Computed values

matlockite-type BaFI (-2.25% uniaxial strain along [110]) was studied in PBE, where its theoretical E_gap equals 4.09 eV.
Ni1 Pd1 Si1 [P6_3/mmc] was studied in LDA, where its theoretical E_gap equals 0.00 eV.
Within HSE03, a sheet of molybdenum ditelluride is found to have a theoretical E_gap of 1.38 eV.
Within PBE, Ir11 Ni1 [P-6m2] (-1.2% uniaxial strain along [1-100]) is found to have a theoretical E_gap of 0.00 eV.